First-principles data

At the DFT-PBEsol level, Sr,Mo-codoped polar orthorhombic HfO2 (Pca2₁) with 6.25% Sr and 6.25% Mo on the cation sites (stress-free, one quasi-random Hf28Sr2Mo2O64 cell, uniform polarization reversal through the tetragonal structure) (remark: the same calculation in r2SCAN+rVV10 missed its lab check; real films switch at far lower fields) shows a theoretical intrinsic coercivity from the steepest slope of the polarization-reversal path, forward of 6.9 MV/cm and an ideal coercive field from the steepest point of the switching energy profile, backward of 9.0 MV/cm.
According to DFT (r2SCAN), Hf0.5Zr0.5O2 (Pca2₁) doped with Ti at 12.5% of the cation sublattice ((111) film at 0% biaxial strain, one quasi-random Hf14Zr14Ti4O64 cell, uniform polarization reversal with oxygen crossing the cation planes, through Pbcm) (remark: the same calculation in r2SCAN+rVV10 missed its lab check; real films switch at far lower fields) has a theoretical intrinsic coercivity from the steepest slope of the polarization-reversal path, forward of 13.9 MV/cm and an ideal coercive field from the steepest point of the switching energy profile, backward of 14.4 MV/cm.